compound & system & functional & remark & result \\
\hline
an O vacancy with added 2 H near the interface of amorphous HfO2 on amorphous InGaZn4O7 & 1.8 Å into the amorphous InGaZn4O7 from interface 1 & TASK & one site in one model; the glass itself may hold the carrier; the passivant doesn't stay bonded at the defect; its depth differs with its charge; the same calculation in HSE06 missed its lab check & +4/+2 trap level above the valence band edge of amorphous InGaZn$_4$O$_7$ 1.91 eV \\
an O vacancy with added NH near the interface of amorphous Al2O3 on amorphous InGaZn4O7 & 0.1 Å into the amorphous Al2O3 from interface 1 & TASK & one site in one model; a metastable level in HSE06; the passivant doesn't stay bonded at the defect; includes a wider rearrangement of the stack; the same calculation in HSE06 missed its lab check & +2/+1 trap level above the valence band edge of amorphous InGaZn$_4$O$_7$ 0.87 eV \\